{"compound": "Fm-3m Li2S(111) on I4/mmm Ca4P2O(101)", "method": "r²SCAN+rVV10", "work of separation [J/m²]": 0.661, "shortest distance across [Å]": 2.43, "interface dipole [eV]": -0.386}
{"compound": "Pm-3m LaB6(111) on Fm-3m TiC(100)", "method": "r²SCAN+rVV10", "work of separation [J/m²]": 1.76, "shortest distance across [Å]": 1.67, "contact potential [eV]": -0.824}
{"compound": "TiSi2(010) (Cmcm)/AlTi4N3(0001) (P63/mmc) interface", "method": "r²SCAN+rVV10", "work of separation [J/m²]": 5.13, "shortest distance across [Å]": 2.58, "contact potential [eV]": 0.375}
{"compound": "Sn(101) (I41/amd)/SrAg5(0001) (P6/mmm) interface, fit 4", "method": "r²SCAN+rVV10", "work of separation [J/m²]": 1.55, "shortest distance across [Å]": 2.75, "contact potential [eV]": 0.737}
{"compound": "RbCaF3(100) (Pm-3m)/NiF2(110) (P42/mnm) interface, fit 2", "method": "r²SCAN+rVV10", "work of separation [J/m²]": 1.14, "shortest distance across [Å]": 1.98, "interface dipole [eV]": -2.61}
{"compound": "GaP(110) (F-43m)/Ca2Ta2O7(110) (Fd-3m) interface", "method": "r²SCAN+rVV10", "work of separation [J/m²]": 0.845, "shortest distance across [Å]": 1.97, "interface dipole [eV]": 1.28}
{"compound": "Pd(100) (Fm-3m)/MoP2(111) (Cmc21) interface, fit 4", "method": "r²SCAN+rVV10", "work of separation [J/m²]": 3.69, "shortest distance across [Å]": 2.27, "contact potential [eV]": 0.337}
{"compound": "I-4 Ni3P(110) on Fm-3m BaF2(111), fit 2", "method": "r²SCAN+rVV10", "remark": "this method failed a lab check: work of separation", "work of separation [J/m²]": 0.536}
{"compound": "Fd-3m ScNi2(100) on R-3m CdCN2(01-12)", "method": "r²SCAN+rVV10", "remark": "this method failed a lab check: work of separation", "work of separation [J/m²]": 1.78}
{"compound": "SrZrN2(10-14) (R-3m)/InP(110) (F-43m) interface", "method": "r²SCAN+rVV10", "work of separation [J/m²]": 0.716, "shortest distance across [Å]": 2.20, "interface dipole [eV]": -1.64}
{"compound": "Re(0001) in contact with X1 oxyorthosilicate-structured La2SiO5(100)", "method": "r²SCAN+rVV10", "remark": "this method failed a lab check: a work of adhesion's change between two substrates", "work of separation [J/m²]": 1.41, "work of adhesion (at most twice the metal's surface energy) [J/m²]": 1.41, "contact angle [degrees]": 124}
{"compound": "GaF3(10-14) (R-3c)/CsF(110) (Fm-3m) interface", "method": "r²SCAN+rVV10", "work of separation [J/m²]": 0.622, "shortest distance across [Å]": 1.78, "interface dipole [eV]": 2.24}
{"compound": "KNbO3(010) (Amm2)/CuGaSe2(110) (I-42d) interface", "method": "r²SCAN+rVV10", "work of separation [J/m²]": 0.830, "shortest distance across [Å]": 1.90, "interface dipole [eV]": -1.03}
{"compound": "R-3m Bi4Se3(0001) on Fm-3m Ir2P(111)", "method": "r²SCAN+rVV10", "work of separation [J/m²]": 1.41, "shortest distance across [Å]": 2.42, "contact potential [eV]": 0.326}
{"compound": "RbLuSe2(11-20) (R-3m)/Mg3BN3(10-10) (P63/mmc) interface, fit 2", "method": "r²SCAN+rVV10", "work of separation [J/m²]": 0.839, "shortest distance across [Å]": 2.25, "interface dipole [eV]": 0.348}
{"compound": "Ga(111) (Cmce)/Ru(10-10) (P63/mmc) interface, fit 3", "method": "r²SCAN+rVV10", "work of separation [J/m²]": 4.19, "shortest distance across [Å]": 2.46, "contact potential [eV]": -0.569}